| compound | symmetry | case | method | remark | average transverse strain [%] |
|---|---|---|---|---|---|
| tetragonal NbZrBa2O6 | P4/mmm | -1.5% [001] uniaxial strain | GGA-PBE | - | 0.362 |
| orthorhombic GaInN2 | Pmc21 | -0.5% [001] uniaxial strain | GGA-PBE | doubtful | 0.128 |